Compound; Space group; Case; Method; Remark; Total spin moment ms of the cell [Bohr magnetons]; Largest local magnetic moment (spin contribution) [Bohr magnetons]
Y3Sc2In3N8 (yttrium scandium indium nitride); Pm, monoclinic; Ti dopant on a Sc site (Ti_Sc) (site 2 of 2), substitution level 1/4; PBE; doubtful: the moment doesn't fit the electron count, so bands are partly filled on this k-mesh; 0.572; 0.094